Compound & System & Functional & Remark & d$_{avg}$ of the bonds involved in the stretching mode [Å] \\
\hline
hydrogen-terminated silicon (111) with one hydrogen atom on every surface atom & band of the Si-H stretch of SiH bonded to three Si (one mode per cell) at the reacting site before the step Si-H* + HfCl4 → Si-HfCl3* + HCl, in-plane cell area of 1.2 nm² & DFT-PBEsol & - & 1.509 \\
SiO$_{2}$ (amorphous, surface OH: 4.1 nm⁻²) & band of the Mo-Cl stretch of Cl bonded to Mo (mixed with the skeletal bend at Si bonded to four O; skeletal bend at Mo bonded to four Cl and two O; 2 modes per cell) at the reacting site before the step O-H* + O-MoCl4* → (O)2MoCl3* + HCl (earlier: MoCl5 binds at O-H and loses Cl as HCl), in-plane cell area of 1.5 nm² & rev-vdW-DF2 & one small patch, and a learned potential made the glass & 2.248 \\